B3LYP gives monoclinic BaO8P2Si (C2/m, no. 12) a theoretical smallest direct gap of 7.767 eV.

r2SCAN meta-GGA gives cubic Cs2H6IrRb (Fm-3m, no. 225) (remark: doubtful) a reciprocal of the direction-averaged inverse hole effective mass of 8.302 m_e.